Computed values

## baddeleyite-type HfO$_{2}$, Cr atom occupying a Hf lattice site (Cr$_{Hf}$), most favourable atomic arrangement for each defect charge
DD-r2SCAN results
remark: the supercell may bias an open shell's anisotropy; not checked against measurements
lowest principal elastic dipole moment at charge -1 and E$_{F}$ = E$_{v}$ (positive sign: defect expands the lattice): -10.5 eV
middle principal elastic dipole moment at charge -1, Fermi level at VBM (sign convention: positive expands the crystal): -2.0 eV
P$_{max}$(q = -1, E$_{F}$ = E$_{VBM}$), largest eigenvalue of the elastic dipole tensor (positive = expansion): 1.7 eV

## 4H-SiC [P63mc], C on Si's site, in its lowest form at each charge
DD-r2SCAN results
remark: not checked against measurements
minimum principal component of the elastic dipole tensor for q = 0 (positive = expansive): -14.4 eV
P$_{2}$ (q = 0), elastic dipole tensor eigenvalue with P$_{1}$ ≤ P$_{2}$ ≤ P$_{3}$ (positive for expansion): -14.4 eV
maximum eigenvalue of the elastic dipole tensor P$_{ij}$ for q = 0 (positive = expansive): -14.1 eV

## α-Ti [P63/mmc], Mo on Ti's site
r2SCAN results
remark: the same calculation in PBEsol missed its lab check
P$_{min}$, lowest principal value of the elastic dipole tensor P$_{ij}$ (P > 0 for expansion): -5.2 eV
intermediate eigenvalue of the elastic dipole tensor (positive for lattice expansion): -2.1 eV
P$_{1}$ (elastic dipole principal values ordered P$_{1}$ ≥ P$_{2}$ ≥ P$_{3}$, positive for dilatation of the crystal): 2.4 eV

## β-Si$_{3}$N$_{4}$ [No. 176], O atom occupying a N lattice site next to a Mg atom occupying a Si lattice site (O$_{N}$–Mg$_{Si}$), most favourable atomic arrangement for each defect charge
r2SCAN results
remark: the supercell may bias an open shell's anisotropy; not checked against measurements
minimum principal component of the elastic dipole tensor for q = 0 (positive = expansive): 10.0 eV
P$_{2}$ (q = 0), elastic dipole tensor eigenvalue with P$_{1}$ ≤ P$_{2}$ ≤ P$_{3}$ (positive for expansion): 12.2 eV
maximum eigenvalue of the elastic dipole tensor P$_{ij}$ for q = 0 (positive = expansive): 14.7 eV

## α-Al$_{2}$O$_{3}$, Nb atom occupying an Al lattice site (Nb$_{Al}$), most favourable atomic arrangement for each defect charge
r2SCAN results
remark: the supercell may bias an open shell's anisotropy; not checked against measurements
minimum principal component of the elastic dipole tensor for q = 0 (positive = expansive): 14.8 eV
P$_{2}$ (q = 0), elastic dipole tensor eigenvalue with P$_{1}$ ≤ P$_{2}$ ≤ P$_{3}$ (positive for expansion): 18.2 eV
maximum eigenvalue of the elastic dipole tensor P$_{ij}$ for q = 0 (positive = expansive): 18.2 eV

## quartz (SiO$_{2}$) [No. 154], interstitial H atom next to an interstitial F atom (H$_{i}$–F$_{i}$), most favourable atomic arrangement for each defect charge
r2SCAN results
remark: the pair may not be bound; not checked against measurements
lowest principal elastic dipole moment at charge -2 and E$_{F}$ = E$_{v}$ (positive sign: defect expands the lattice): 1.4 eV
middle principal elastic dipole moment at charge -2, Fermi level at VBM (sign convention: positive expands the crystal): 4.2 eV
P$_{max}$(q = -2, E$_{F}$ = E$_{VBM}$), largest eigenvalue of the elastic dipole tensor (positive = expansion): 13.1 eV

## InGaZnO$_{4}$ [No. 10], Zn-on-Ga antisite defect (Zn$_{Ga}$), ordered-cation model, ground-state structure for each q
HSE06 results
remark: not checked against measurements
lowest principal elastic dipole moment at charge -1 and E$_{F}$ = E$_{v}$ (positive sign: defect expands the lattice): 0.0 eV
middle principal elastic dipole moment at charge -1, Fermi level at VBM (sign convention: positive expands the crystal): 3.1 eV
P$_{max}$(q = -1, E$_{F}$ = E$_{VBM}$), largest eigenvalue of the elastic dipole tensor (positive = expansion): 5.7 eV

## diamond cubic Si [No. 227], Si vacancy (V$_{Si}$), most favourable atomic arrangement for each defect charge
DD-r2SCAN results
lowest principal elastic dipole moment at charge +1 and E$_{F}$ = E$_{v}$ (positive sign: defect expands the lattice): -7.9 eV
middle principal elastic dipole moment at charge +1, Fermi level at VBM (sign convention: positive expands the crystal): -7.9 eV
P$_{max}$(q = +1, E$_{F}$ = E$_{VBM}$), largest eigenvalue of the elastic dipole tensor (positive = expansion): 1.7 eV

## baddeleyite (ZrO$_{2}$), Pt atom occupying a Zr lattice site (Pt$_{Zr}$), most favourable atomic arrangement for each defect charge
r2SCAN results
remark: the supercell may bias an open shell's anisotropy; not checked against measurements
lowest principal elastic dipole moment at charge +1 and E$_{F}$ = E$_{v}$ (positive sign: defect expands the lattice): -10.6 eV
middle principal elastic dipole moment at charge +1, Fermi level at VBM (sign convention: positive expands the crystal): -0.3 eV
P$_{max}$(q = +1, E$_{F}$ = E$_{VBM}$), largest eigenvalue of the elastic dipole tensor (positive = expansion): 7.4 eV

## β-Ga2O3 [C2/m], F on O's site next to Li on Ga's site, in its lowest form at each charge
DD-r2SCAN results
remark: the supercell may bias an open shell's anisotropy; not checked against measurements
minimum principal component of the elastic dipole tensor for q = 0 (positive = expansive): -0.2 eV
P$_{2}$ (q = 0), elastic dipole tensor eigenvalue with P$_{1}$ ≤ P$_{2}$ ≤ P$_{3}$ (positive for expansion): 1.2 eV
maximum eigenvalue of the elastic dipole tensor P$_{ij}$ for q = 0 (positive = expansive): 3.2 eV

## hexagonal La$_{2}$O$_{3}$ [No. 164], vacancy on the O sublattice next to a Si atom occupying a La lattice site (V$_{O}$–Si$_{La}$), most favourable atomic arrangement for each defect charge
HSE06 results
remark: the supercell may bias an open shell's anisotropy; not checked against measurements
lowest principal elastic dipole moment at charge +2 and E$_{F}$ = E$_{v}$ (positive sign: defect expands the lattice): -10.5 eV
middle principal elastic dipole moment at charge +2, Fermi level at VBM (sign convention: positive expands the crystal): -6.0 eV
P$_{max}$(q = +2, E$_{F}$ = E$_{VBM}$), largest eigenvalue of the elastic dipole tensor (positive = expansion): 5.8 eV

## ordered Hf$_{0.5}$Zr$_{0.5}$O$_{2}$ [No. 7], interstitial Br atom (Br$_{i}$), ordered alloy, lowest-energy configuration along the migration path
HSE06 results
remark: a rival form or path lies close; not checked against measurements
lowest principal elastic dipole moment at charge +1 and E$_{F}$ = E$_{v}$ (positive sign: defect expands the lattice): 14.4 eV
middle principal elastic dipole moment at charge +1, Fermi level at VBM (sign convention: positive expands the crystal): 29.5 eV
P$_{max}$(q = +1, E$_{F}$ = E$_{VBM}$), largest eigenvalue of the elastic dipole tensor (positive = expansion): 32.3 eV

## wurtzite GaN [P63mc], Mn on Ga's site, in its lowest form at each charge
r2SCAN results
remark: not checked against measurements
lowest principal elastic dipole moment at charge +1 and E$_{F}$ = E$_{v}$ (positive sign: defect expands the lattice): -4.6 eV
middle principal elastic dipole moment at charge +1, Fermi level at VBM (sign convention: positive expands the crystal): -0.9 eV
P$_{max}$(q = +1, E$_{F}$ = E$_{VBM}$), largest eigenvalue of the elastic dipole tensor (positive = expansion): 5.1 eV

## B20 CoSi [P213], Sc on Co's site
PBEsol results
remark: not checked against measurements
P$_{min}$, lowest principal value of the elastic dipole tensor P$_{ij}$ (P > 0 for expansion): 17.9 eV
intermediate eigenvalue of the elastic dipole tensor (positive for lattice expansion): 17.9 eV
P$_{1}$ (elastic dipole principal values ordered P$_{1}$ ≥ P$_{2}$ ≥ P$_{3}$, positive for dilatation of the crystal): 23.3 eV